Q: What does r2SCAN+rVV10 give for FrNpTe2 [P63/mmc]?
A: The ΔHf is -1.4 eV atom⁻¹.

Task: estimate the r2SCAN meta-GGA result for Hf3IrCu2 [P-3m1, No. 164].
Answer: ΔHf -0.5 eV atom⁻¹

Q: What does r2SCAN meta-GGA give for Th3Tl5 [Cmcm, No. 63]?
A: The ΔHf is -0.3 eV atom⁻¹.

Task: estimate the r2SCAN meta-GGA result for Y2CrB6 [Pbam, No. 55].
Answer: ΔHf -0.6 eV atom⁻¹

Task: estimate the r2SCAN meta-GGA result for VW3Cr2 [P4/mmm].
Answer: ΔHf 0.1 eV atom⁻¹

Task: estimate the r2SCAN+rVV10 result for C13H13NO [P-1, No. 2].
Answer: ΔHf -0.1 eV atom⁻¹

Task: estimate the r2SCAN+U result for Fe9(PO4)8 [P-1, No. 2].
Answer: ΔHf -2.1 eV atom⁻¹

Q: What does r2SCAN+rVV10 give for C18H18N8Pd [P-1, No. 2]?
A: The ΔHf is 0.0 eV atom⁻¹.

Task: estimate the r2SCAN meta-GGA result for Zr2CoAl3 [R-3m].
Answer: ΔHf -0.5 eV atom⁻¹

Task: estimate the r2SCAN meta-GGA result for Ba2Mg4AgIn3 [P-4m2, No. 115].
Answer: ΔHf -0.3 eV atom⁻¹

Q: What does r2SCAN meta-GGA give for Ca2BiF [P4/nmm, No. 129]?
A: The ΔHf is -2.2 eV atom⁻¹.

Task: estimate the r2SCAN meta-GGA result for PdAuAl [P-1, No. 2].
Answer: ΔHf -0.6 eV atom⁻¹

Q: What does r2SCAN+rVV10 give for BaTeSe [Imm2, No. 44]?
A: The ΔHf is -1.5 eV atom⁻¹.

Task: estimate the r2SCAN meta-GGA result for titanium aluminide [Pnma, No. 62].
Answer: ΔHf -0.4 eV atom⁻¹
As measured, TiAl (P4/mmm) has a formation enthalpy of -75.32 kJ/mol, or -0.3903 eV/atom.

Task: estimate the r2SCAN meta-GGA result for AgBiCuF6 [C2/c, No. 15].
Answer: ΔHf -1.9 eV atom⁻¹

Task: estimate the r2SCAN+rVV10 result for LaTeS [P4/nmm, No. 129].
Answer: ΔHf -1.9 eV atom⁻¹

Q: What does r2SCAN meta-GGA give for TiVZn6 [P-6m2, No. 187]?
A: The ΔHf is -0.1 eV atom⁻¹.

Task: estimate the r2SCAN meta-GGA result for Sc3MoMn8 [P1, No. 1].
Answer: ΔHf 0.0 eV atom⁻¹

Task: estimate the r2SCAN meta-GGA result for ScMg2 [I4/mmm, No. 139].
Answer: ΔHf 0.0 eV atom⁻¹

Q: What does r2SCAN meta-GGA give for RbPbClF2 [Cmcm, No. 63]?
A: The ΔHf is -2.4 eV atom⁻¹.

Q: What does r2SCAN meta-GGA give for Na3InCr2Se6 [C2/m, No. 12]?
A: The ΔHf is -1.1 eV atom⁻¹.

Q: What does r2SCAN meta-GGA give for Fe2Ni5Ga [Fmmm, No. 69]?
A: The ΔHf is -0.2 eV atom⁻¹.

Q: What does r2SCAN meta-GGA give for LaZn11Ge [C2/m, No. 12]?
A: The ΔHf is -0.2 eV atom⁻¹.

Task: estimate the r2SCAN meta-GGA result for Sc2Mn2Ni15 [R-3m, No. 166].
Answer: ΔHf -0.2 eV atom⁻¹